[r2SCAN meta-GGA] orthorhombic YAuO3 (yttrium gold oxide) (space group Pbcm): modulus of rigidity = 49 GPa, Young modulus = 130 GPa
[r2SCAN meta-GGA] trigonal NaYbAlH2F4 (space group P321): modulus of rigidity = 23 GPa, Young modulus = 61 GPa
[r2SCAN meta-GGA] triclinic ZnSc5Nb6O24 (zinc scandium niobium oxide) (space group P-1): modulus of rigidity = 66 GPa, Young modulus = 175 GPa
[r²SCAN+rVV10] orthorhombic Hf4Nb4TlSi8Sb4Te4 (space group Cmmm): modulus of rigidity = 46 GPa, Young modulus = 114 GPa